crystal, symmetry, functional, remark, ΔH_mix relative to AgAuP2O4 (Pm) and AgAuAs2O4 (Pm) [meV atom⁻¹]
Ag2Au2As3PO8, "Pm, #6", HSE06+D3(BJ), doubtful: it includes the strain energy of another functional's geometry, 5.634